Calculated properties

| compound | symmetry | case | theory | remark | result |
|---|---|---|---|---|---|
| monoclinic ZrO2 | P21/c | N_O-N_O, charge +2, spin 1, on the O site with 3 Zr at a mean 2.09 Å and the O site with 3 Zr at a mean 2.09 Å, about C1 symmetry, nucleus: Zr with 6 O at 2.03 to 2.31 Å and 1 N at 2.35 Å, 3.13 Å from the atom with the most spin | PBEsol on HSE06 geometries | the ground state is unsure; the isotropic part lacks core polarization | Zr-91 spin-dipolar hyperfine constant A_dip (A∥ = A_iso + 2A_dip) -4.09 MHz |
| a single Ag adatom on Pt(111) under 3% of biaxial compression | - | - | r²SCAN+rVV10 | the program warned about an electronic state | nearest Pt neighbor distance in the transition-state geometry of the most favorable hop 2.65 angstrom; adatom height at the transition state of the easiest hop, relative to the clean surface's outermost atom 2.20 angstrom; QTAIM (Bader) charge at the saddle point of the lowest-barrier hop 0.37 e; absolute Hirshfeld spin moment of the adatom at the saddle point of the easiest hop 0.00 μB |
| amorphous In-Ga-Zn oxide (In:Ga:Zn = 3:2:1) | - | O atom (neighbours Ga at 1.88 Å (which has 4 O), Ga at 1.88 Å (4 O), Ga at 2.05 Å (5 O)), defect-free, quenched sample 3 | r2SCAN | not checked against measurements; a learned potential made the glass | initial-state ΔBE(O 1s) vs. the O mean in the defect-free film 0.27 eV |
| m-HfO2 | - | S_O-W_Hf, charge -1, spin 3/2, on the O site with 3 Hf at a mean 2.08 Å, about C1 symmetry, nucleus: Hf with 7 O at 1.99 to 2.28 Å, 3.84 Å from the atom with the most spin | r²SCAN on HSE06 geometries | - | Voronoi atomic spin population ρ 0.034 electrons |
| Cl-passivated Si(111) (one Cl per top-layer Si) after substitution of F for Cl at 2.6 nm⁻² | - | recoil ejection of SiF from the surface, SiF recoiling as a unit along the outward normal, bound to the surface by 3 Si–Si bonds, its Si initially 2.06 Å below the uppermost atom, 1.15 nm² supercell at 0 K | r²SCAN molecular dynamics | not checked against measurements | estimated outward translational kinetic energy of emitted SiF far from the surface, given a recoil of 7.731 eV 0.41 eV; estimated outward translational kinetic energy of emitted SiF far from the surface, given a recoil of 8.952 eV 1.76 eV |
| first transition state for Zn–S bond cleavage in Zn(OH)(H2O)2-SH (ZnS cluster model) by H3PO4 in water | - | 3 further explicit waters, etchant at 1 mol/L, a path on which the metal first binds the new group; at this point: Zn-O forms | B3LYP-D4/C-PCM | - | Zn(central)–S(leaving) bond length 2.276 angstrom; magnitude of the unstable-mode frequency 92 cm-1; zinc–oxygen separation along the forming bond 2.532 angstrom; ∠(forming bond, bond to LG) 90 ° |
| Al(CH3)2Cl on the Al-terminated (110) surface of Al3Ti precovered with 8.6 Br/nm² | - | 1.4 nm² of surface per periodic cell | r²SCAN+rVV10//rev-vdW-DF2 | the same calculation in rev-vdW-DF2 missed its lab check on clean surfaces; the surface itself rearranges; the layer rearranges into a lower form than its reference; an adsorbate has partly split; an adsorbed state may be short-lived; may include a further rebuilding of the surface; it binds differently on the clean surface | ΔE_ads relative to the clean surface (positive = weaker adsorption) 0.80 eV |
| low-cristobalite SiO2(101) carrying 4.9 single (Q³) SiOH groups per 100 Å² | - | reaction O-SiHCl(OH)* + H2O → O-SiH(OH)2* + HCl (co-reactant's ligand exchange; following O-H* + SiHCl3 → O-SiHCl2* + HCl and then O-SiHCl2* + H2O → O-SiHCl(OH)* + HCl; the grafted Si is bonded to one O of the surface), calculated in a cell of 1.63 square nanometers | HSE06-D3(BJ)//r²SCAN+rVV10 | not checked against measurements | adsorption energy E_ads of the reactant (negative = exothermic) -0.76 eV; reaction energy after byproduct desorption, relative to the separated reactants 0.03 eV; reaction energy from separated reactants to separated products at the most favorable site found -0.16 eV; reaction energy ΔEr before product desorption, referenced to the separated reactants -0.42 eV; gaseous product desorption energy 0.44 eV |
| SiO2 layer on Si0.5Ge0.5(001) strained to match silicon in-plane | - | Si dangling bond (backed by two Si and one Ge, a centre of the Pb family) with P in place of the Si near the interface, z = 0.9 Å into Si0.5Ge0.5, with z = 0 at interface 1 | HSE06 | one site in one model | net magnetic moment (spin only) in charge state 0 0.00 μB; shortest bond length of the P atom, to Si, charge state 0 2.234 angstrom; intrinsic atomic orbital (IAO) partial charge of P in charge state 0 -0.25 e |
| h-BN | - | Si_B-V_N, at the measured lattice, charge -1, spin 1/2, about C2 symmetry, nucleus: B with 3 N at 1.43 to 1.47 Å, 3.02 Å from the atom with the most spin, mean of 2 alike | HSE06 | - | nuclear quadrupole coupling constant of ¹¹B 3.59 MHz; η_EFG 0.21; Voronoi atomic spin population ρ 0.006 electrons; Ns↑ − Ns↓ in the atom's PAW sphere 0.001 electrons; p-orbital spin population in the atom's PAW sphere 0.003 electrons |
| amorphous GaZnO_x (Ga/Zn = 1/2) | - | O atom (bonded to 1 Ga and 2 Zn; 2.39 Å from the defect) at interstitial H (charge -1; as a hydroxyl; nearest metals Ga at 2.5 Å, Zn at 2.6 Å, Ga at 2.7 Å, Zn at 2.7 Å and Zn at 2.7 Å) | LAK on r²SCAN geometries | such values missed their lab check; a learned potential made the glass; metals trap two of the electrons, and in HSE06 such forms are almost never as stable as charge +1 | electric quadrupole coupling constant C_Q of the O-17 nucleus 4.07 MHz |
| Ta | Im-3m | hafnium replacing tantalum at the pure screw (1/2)⟨111⟩ dislocation, Burgers vector b = 1/2⟨111⟩, ξ = ⟨111⟩, linear defect density of 1 per 8.5 Å | PBEsol | - | nearest-neighbor distance of Hf in the bulk 2.88 angstrom; Löwdin partial charge of Hf in bulk material -0.06 e |
| abstraction Si(OCH3)4(g) + CH3(g) → Si(OCH2)(OCH3)3(g) + CH4(g) | - | - | PBE0-D3(BJ)//ωB97X-D3(BJ) | the same calculation in ωB97M-V missed its lab check on activation energies | enthalpic barrier at 298 K from infinitely separated reactants along the doublet reaction path 27.8 kJ/mol |
| hexafluoroacetylacetone (enol) adsorbed on fluorinated rutile TiO2(110), with 5.2 terminal F and 5.2 bridging F per nm² | - | coverage 0.87 per nm², intact | r²SCAN+rVV10 | the surface is metastable, as it has a lower form | closest nonbonded contact between adsorbate F and surface Ti 3.69 angstrom |
| a 3-atom Ir cluster on fluorinated α-Al2O3(0001), with 15.3 bridging F per nm² | - | unreacted with the surface | rev-vdW-DF2 | the same calculation in r2SCAN+rVV10 missed its lab check | E(heaped or upright) − E(flat-lying) -0.12 eV |
| gaseous Si(vinyl)Cl2 | - | name: dichloro(vinyl)silicon | binary-encounter-Bethe (BEB) theory on G0W0 levels//ωB97X-D3(BJ) | not checked against measurements | Maxwellian electron-impact ionization rate coefficient at Te = 2 eV 4.1e-16 m³/s; Maxwellian electron-impact ionization rate coefficient at Te = 3 eV 3.3e-15 m³/s; Maxwellian electron-impact ionization rate coefficient at Te = 5 eV 2.1e-14 m³/s; Maxwellian electron-impact ionization rate coefficient at Te = 10 eV 1.1e-13 m³/s |
| ordered Hf0.5Zr0.5O2 | Pc | N_O-N_O, alloy with ordered site occupancies, energetically preferred defect structure taken separately for each charge | r2SCAN | not checked against measurements | defect relaxation volume in charge state +3 at EF = E_VBM 11.8 Å³; trace of the relaxation volume tensor for q = +3, EF at the CBM 18.1 Å³ |
| a-InGaZnO4 model prepared by cooling at 3 K/ps | - | Zn atom (bonded to 5 O; 2.50 Å from the defect) at interstitial H (charge +1; as a hydroxyl; nearest metals Zn at 2.3 Å, Zn at 2.4 Å, Zn at 2.5 Å, Ga at 2.6 Å and In at 2.9 Å) | r2SCAN | such values missed their lab check; a learned potential made the glass; includes a lasting rearrangement of the glass; the sign means little, as η is near 1 | ⁶⁷Zn NMR quadrupolar coupling parameter C_Q -10.8 MHz; quadrupolar asymmetry 0.98 |
| the reaction NiCl2* + SiH3* → NiCl* + SiH3Cl* on Ni/Si-terminated NiSi(010) (axes b < a < c) | - | - | rev-vdW-DF2 | - | Ni-Cl bond length in the transition state (breaking bond) 3.27 angstrom; chlorine-silicon distance in the activated complex (bond being formed) 2.43 angstrom; rigid-slab imaginary frequency at the first-order saddle point, given as a positive number 64 cm-1; transition-state net Bader charge of the adsorbate -1.24 e; ΔZPE‡ (forward) -0.02 eV |
| amorphous InGaO_x (In/Ga = 1/1) | - | O atom (of those within 4 Å) whose 1s level changes most at an O vacancy holding one H (charge -1; with two electrons trapped on metals) | LAK ΔSCF on r²SCAN geometries | not checked against measurements; a learned potential made the glass; some sites may ionize in a larger cell; some sites aren't minima in HSE06; some sites include a lasting rearrangement of the glass; most sites are probably less stable than at charge +1 | 1σ spread of the O 1s core-level binding-energy shift over 33 sites 0.60 eV |
| In-Ga-Zn oxide (amorphous, 2:1:3 metal atomic ratio) | - | Ga atom (bonded to 4 O; to 5 O without the defect; 2.72 Å from the defect) at an O vacancy holding one H (charge +1; as H on metal; the missing O was bonded to 2 In and 1 Ga; nearest metals In at 2.1 Å, In at 2.3 Å, Ga at 2.7 Å, Zn at 3.0 Å and Ga at 3.2 Å) | LAK on r²SCAN geometries | such values missed their lab check; a learned potential made the glass; includes a lasting rearrangement of the glass | C_Q(⁷¹Ga) 39.0 MHz |
| otherwise pristine InAs(001)-(2×4)β2 | - | reaction PH3(g) + Cl* → PH2* + HCl(g) (exchange with a surface group; the molecule's H atom bonds to the surface group's Cl atom, and the rest of the molecule stays on the surface) at a surface In atom at the trench's edge, neighbouring As capped by H, 2.96 nm² simulation cell | rev-vdW-DF2//r²SCAN+rVV10 | not checked against measurements | E_ads before reaction (negative = bound) -0.66 eV; net reaction energy including product desorption, from separated reactants to separated products 1.03 eV; reaction energy at the most stable site found, from separated reactants to separated products 0.63 eV; energy of the adsorbed products relative to the separated reactants, before desorption 0.52 eV; product desorption energy 0.51 eV |
| single Cl atom on a freestanding h-BN monolayer with one N vacancy | - | landing site on approach from the upper side, the relaxed defect's two faces being inequivalent | r²SCAN+rVV10 | - | signed height above the sheet's mid-plane 2.20 angstrom; Bader charge on Cl -0.74 e; magnetic moment in the PAW sphere of Cl 0.00 μB; shortest distance between the guest Cl and the B atoms of the sheet 1.81 angstrom; maximum displacement d_max of any atom in the sheet 0.88 angstrom; net spin magnetic moment μs 0.00 μB |
| A-La2O3 | - | Co_La defect, charge +1, spin 5/2, about C3v symmetry, nucleus: La with 7 O at 2.32 to 2.72 Å, 3.35 Å from the atom with the most spin, mean of 3 alike | PBEsol on HSE06 geometries | - | Voronoi atomic spin population ρ 0.006 electrons |